Q: What does r2SCAN+rVV10 give for AgCu$_{2}$TaTe$_{4}$ (001) (P-42m) (remark: may be polar)?
A: The surface energy is 0.58 J/m².

Task: estimate the r2SCAN meta-GGA result for InGa$_{3}$Ge$_{2}$S$_{2}$ (001) (Pc).
Answer: surface energy 0.54 J/m²

Task: estimate the r2SCAN meta-GGA result for Nb$_{6}$Tc$_{7}$Al (02-21) (R-3).
Answer: surface energy 3.07 J/m²

Task: estimate the r2SCAN meta-GGA result for BaAuH (101) (P4/nmm).
Answer: surface energy 0.36 J/m²